Simulation summary

1. BaCaCoN2 (C2/m, #12), (001) surface plane, terminated by Ba over N: r2SCAN meta-GGA (remark: The ionisation energy lies outside the usual range, so it may be wrong) work function 1.72 eV
2. yttrium ruthenate pyrochlore, (110) surface plane, terminated by half a plane of YRu over 2 O, from the bulk band edges: r2SCAN meta-GGA ionization potential 4.34 eV
3. Nb2O2(SO4)3 (Pna21), Mo on Nb's site, site 4a at 0.06 0.12 0: r²SCAN with HSE06 band edges (remark: Its formation energy is below zero at every Fermi level, so either the crystal takes up this defect in bulk, or a competing phase that would limit it isn't listed) transition level above valence band (+1/0) 2.23 eV, transition level below conduction band (+1/0) 2.51 eV, transition level above valence band (0/-1) 4.43 eV, transition level below conduction band (0/-1) 0.32 eV
4. DyRu2Si2 (I4/mmm, #139), dilute Ga impurity: r2SCAN meta-GGA (remark: it replaces Si; with a chemical potential of -1.92 eV for the replaced atom) heat of solution from its element -0.64 eV
5. Sn(Se1−xOx)2 (x = 0.076) (P-3m1, #164), statistically disordered mixed crystal: HSE06 hybrid DFT gaps to the conduction edge at other points (Γ) 1.75 eV
6. CrMn2GeC (I4/mcm, #140), (101) surface plane, terminated by half a plane of C over Mn: r2SCAN meta-GGA work function 4.54 eV
7. cubic pyrochlore yttrium pyrogermanate, Y antisite on the Ge site: r²SCAN with HSE06 band edges (remark: further charges may be stable) unpaired electrons (charge 0) 1, unpaired electrons (charge -1) 0.00
8. PrPdZn (P-62m, #189), (11-21) surface plane, terminated by PdZn over Pr and, on the other side, terminated by 2 Pd over 2 Pr: r2SCAN meta-GGA mean surface energy 1.04 J/m², mean tensile surface stress averaged over directions 0.8 N/m